DFT results

Task: estimate the PBE0-D3(BJ)//ωB97X-D3(BJ) result for the gas-phase dissociative electron attachment e⁻ + Hf(tBu)Cl3 → HfCl3 + tBu⁻ (remark: not checked against measurements).
Answer: reaction threshold energy from thermochemistry at 0 K 3.10 eV

Q: What does ωB97M-V//ωB97X-D3(BJ) give for the gas-phase dissociative electron attachment e⁻ + IrMeCl3 → IrCl3⁻ + CH3 (remark: not checked against measurements; a ground state's spin is unsure)?
A: The reaction threshold energy from thermochemistry at 0 K is -1.32 eV.

Q: What does CCSD(T)//ωB97X-D3(BJ) give for the electron-induced heterolytic dissociation MoCl₂(CO)₂ → MoCl₂(CO)⁻ + CO⁺ in the gas phase (remark: not checked against measurements)?
A: The reaction threshold energy from thermochemistry at 0 K is 13.14 eV.

Task: estimate the PBE0-D3(BJ)//ωB97X-D3(BJ) result for the gas-phase dissociative ionization e⁻ + ZrH2F2 → ZrHF2 + H⁺ + 2 e⁻ (remark: not checked against measurements).
Answer: reaction threshold energy from thermochemistry at 0 K 16.65 eV

Task: estimate the r²SCAN-D4//ωB97X-D3(BJ) result for the gas-phase dissociative electron attachment e⁻ + WF2(NH2) → WF2⁻ + NH2 (remark: not checked against measurements; a ground state's spin is unsure).
Answer: reaction threshold energy from thermochemistry at 0 K 3.07 eV

Task: estimate the B2GP-PLYP-D3(BJ)//ωB97X-D3(BJ) result for the gas-phase dissociative ionization e⁻ + Zr(NH2)2(NMe2) → Zr(NH2)2 + NMe2⁺ + 2 e⁻ (remark: not checked against measurements; a ground state's spin is unsure; the ion is taken intact, though it has a lower isomer).
Answer: reaction threshold energy from thermochemistry at 0 K 12.96 eV

Q: What does r²SCAN-D4//ωB97X-D3(BJ) give for the gas-phase dissociative electron attachment e⁻ + SiCl3(NH2) → SiCl3 + NH2⁻ (remark: not checked against measurements)?
A: The reaction threshold energy from thermochemistry at 0 K is 3.83 eV.

Q: What does CCSD(T)//ωB97X-D3(BJ) give for the gas-phase dissociative electron attachment e⁻ + SiH3(dmp) → SiH3⁻ + dmp (dmp: 3-dimethylaminopropyl) (remark: not checked against measurements)?
A: The reaction threshold energy from thermochemistry at 0 K is 2.29 eV.

Task: estimate the B2GP-PLYP-D3(BJ)//ωB97X-D3(BJ) result for dissociative electron attachment to gas-phase IrO₂H₂ yielding O⁻ and Ir(O)H₂ (remark: not checked against measurements).
Answer: reaction threshold energy from thermochemistry at 0 K 3.61 eV

Q: What does B2GP-PLYP-D3(BJ)//ωB97X-D3(BJ) give for the gas-phase dissociative electron attachment e⁻ + NbCl2 → NbCl + Cl⁻ (remark: not checked against measurements)?
A: The reaction threshold energy from thermochemistry at 0 K is 1.60 eV.

Q: What does ωB97M-V//ωB97X-D3(BJ) give for the reaction AsF₂Cl(g) + e⁻ → AsFCl⁺(g) + F(g) + 2e⁻ (remark: not checked against measurements)?
A: The reaction threshold energy from thermochemistry at 0 K is 13.51 eV.

Task: estimate the ωB97M-V//ωB97X-D3(BJ) result for the gas-phase ion-pair formation e⁻ + iPr-fmd → (CH3)2CHNCHN⁻ + iPr⁺ + e⁻ (parent molecule: the neutral radical of the N,N'-diisopropylformamidinato ligand) (remark: not checked against measurements).
Answer: reaction threshold energy from thermochemistry at 0 K 8.57 eV

Task: estimate the ωB97M-V//ωB97X-D3(BJ) result for the gas-phase dissociative ionization e⁻ + Ta(NtBu)(OH)3 → Ta(OH)3⁺ + NtBu + 2 e⁻ (remark: not checked against measurements).
Answer: reaction threshold energy from thermochemistry at 0 K 12.08 eV

Q: What does PBE0-D3(BJ)//ωB97X-D3(BJ) give for the gas-phase dissociative ionization e⁻ + GeCl2(SMe2) → GeCl2⁺ + Me2S + 2 e⁻ (remark: not checked against measurements)?
A: The reaction threshold energy from thermochemistry at 0 K is 10.92 eV.

Task: estimate the ωB97M-V//ωB97X-D3(BJ) result for the gas-phase ion-pair formation e⁻ + Rh(acac)(chd) → Rh(chd)⁺ + acac⁻ + e⁻ (acac: acetylacetonato, chd: 1,3-cyclohexadiene) (remark: not checked against measurements).
Answer: reaction threshold energy from thermochemistry at 0 K 7.51 eV

Task: estimate the PBE0-D3(BJ)//ωB97X-D3(BJ) result for the gas-phase EI fragmentation pathway ZnHBr + e⁻ → ZnH + Br⁺ + 2e⁻ (remark: not checked against measurements).
Answer: reaction threshold energy from thermochemistry at 0 K 15.77 eV

Q: What does r²SCAN-D4//ωB97X-D3(BJ) give for the gas-phase EI fragmentation pathway CHFI₂ + e⁻ → CHFI + I⁺ + 2e⁻?
A: The reaction threshold energy from thermochemistry at 0 K is 12.33 eV.

Task: estimate the r²SCAN-D4//ωB97X-D3(BJ) result for the gas-phase ion-pair formation e⁻ + ZrCp(NMe2) → Zr(NMe2)⁺ (rearranged) + Cp⁻ + e⁻ (remark: not checked against measurements).
Answer: reaction threshold energy from thermochemistry at 0 K 8.28 eV

Q: What does PBE0-D3(BJ)//ωB97X-D3(BJ) give for the gas-phase ion-pair formation e⁻ + GaMe(OEt) → GaMe⁺ + OEt⁻ + e⁻ (remark: not checked against measurements)?
A: The reaction threshold energy from thermochemistry at 0 K is 8.46 eV.

Q: What does CCSD(T)//ωB97X-D3(BJ) give for the electron-impact fragmentation of CF₂ClI gas into the cation CF₂Cl⁺ and the atomic anion I⁻ (remark: not checked against measurements)?
A: The reaction threshold energy from thermochemistry at 0 K is 7.62 eV.

Q: What does r²SCAN-D4//ωB97X-D3(BJ) give for the gas-phase dissociative electron attachment e⁻ + GeMe(NH2)3 → GeMe(NH2)2 + NH2⁻ (remark: not checked against measurements)?
A: The reaction threshold energy from thermochemistry at 0 K is 2.93 eV.

Q: What does B2GP-PLYP-D3(BJ)//ωB97X-D3(BJ) give for the gas-phase dissociative ionization e⁻ + HfCl → Hf⁺ + Cl + 2 e⁻ (remark: not checked against measurements; includes a large, rough spin-orbit shift; spin-contaminated; an atom's spin-orbit lowering may be too small)?
A: The reaction threshold energy from thermochemistry at 0 K is 11.58 eV.

Q: What does r²SCAN-D4//ωB97X-D3(BJ) give for the gas-phase dissociative ionization e⁻ + WF5(NHMe) → WF5 + NHMe⁺ (rearranged) + 2 e⁻ (remark: not checked against measurements)?
A: The reaction threshold energy from thermochemistry at 0 K is 9.62 eV.

Task: estimate the r²SCAN-D4//ωB97X-D3(BJ) result for the gas-phase dissociative electron attachment e⁻ + CuCp2 → CuCp + Cp⁻ (remark: not checked against measurements).
Answer: reaction threshold energy from thermochemistry at 0 K 0.76 eV

Task: estimate the B2GP-PLYP-D3(BJ)//ωB97X-D3(BJ) result for the gas-phase dissociative electron attachment e⁻ + Ir(C5Me5) → Ir + C5Me5⁻ (remark: not checked against measurements; includes a large, rough spin-orbit shift; a ground state's spin is unsure).
Answer: reaction threshold energy from thermochemistry at 0 K 2.05 eV

Task: estimate the r²SCAN-D4//ωB97X-D3(BJ) result for the gas-phase negative-ion formation process PdO + e⁻ → O + Pd⁻ (remark: not checked against measurements).
Answer: reaction threshold energy from thermochemistry at 0 K 2.19 eV

Task: estimate the ωB97M-V//ωB97X-D3(BJ) result for dissociative electron attachment to gas-phase SO₂Br₂ yielding SO₂Br⁻ + Br (remark: not checked against measurements).
Answer: reaction threshold energy from thermochemistry at 0 K -2.43 eV

Task: estimate the r²SCAN-D4//ωB97X-D3(BJ) result for dissociative electron attachment to gas-phase IrOF₂ yielding O⁻ and IrF₂ (remark: not checked against measurements; includes a large, rough spin-orbit shift).
Answer: reaction threshold energy from thermochemistry at 0 K 3.36 eV

Q: What does CCSD(T)//ωB97X-D3(BJ) give for the gas-phase dissociative electron attachment e⁻ + TaCl(OMe) → TaCl⁻ + OCH3 (remark: not checked against measurements; a ground state's spin is unsure)?
A: The reaction threshold energy from thermochemistry at 0 K is 4.31 eV.

Q: What does r²SCAN-D4//ωB97X-D3(BJ) give for the gas-phase EI fragmentation pathway GeF₃I + e⁻ → GeF₃ + I⁺ + 2e⁻ (remark: not checked against measurements)?
A: The reaction threshold energy from thermochemistry at 0 K is 13.07 eV.

Task: estimate the r²SCAN-D4//ωB97X-D3(BJ) result for the gas-phase ion-pair formation e⁻ + PMe2(NHMe) → PMe2⁻ + NHMe⁺ (rearranged) + e⁻ (remark: not checked against measurements).
Answer: reaction threshold energy from thermochemistry at 0 K 8.62 eV

Task: estimate the B2GP-PLYP-D3(BJ)//ωB97X-D3(BJ) result for the gas-phase negative-ion formation process MnF + e⁻ → F⁻ + Mn (remark: not checked against measurements).
Answer: reaction threshold energy from thermochemistry at 0 K 1.15 eV